LDA predicts that rock-salt YN (Fm-3m) has a bulk elastic modulus of 181 GPa. PET-MAD-S 1.6 (machine-learned potential) predicts that ordered Cs2HgTe0.5S1.5 (Pm) has a bulk elastic modulus of 14 GPa. SevenNet-0 (machine-learned potential) predicts that ordered LiGa0.5Al0.5O2 (C2/m) has a bulk elastic modulus of 126 GPa. PET-OMat-S (machine-learned potential) predicts that TiMoAl6 (C2/m) has a bulk elastic modulus of 121 GPa. PET-MAD-S 1.6 (machine-learned potential) predicts that ordered HgS0.5Se0.5 (P63mc) has a bulk elastic modulus of 50 GPa. SevenNet-l3i5+D3(BJ) (machine-learned potential) predicts that Ba4Hf2ZrPbO12 (I4/mmm) has a bulk elastic modulus of 150 GPa. PET-OMAD-S (machine-learned potential) predicts that CdZn2SSe2 (Cm) has a bulk elastic modulus of 62 GPa. PET-MAD-S 1.6 (machine-learned potential) gives WMoC (I-4m2) a bulk elastic modulus of 297 GPa. EAM (force field) gives ZrTa2Au (Ama2) a bulk elastic modulus of 160 GPa. SevenNet-0 (machine-learned potential) gives Cu2ScGaO4 (P-3m1) a bulk elastic modulus of 136 GPa. MACE-MPA-0 (machine-learned potential) gives ordered Mg0.5Cd0.5ZnSiO4 (C2/m) a bulk elastic modulus of 165 GPa. PET-OMat-S (machine-learned potential) predicts that SnPbGe2Si20 (P1) has a bulk elastic modulus of 76 GPa.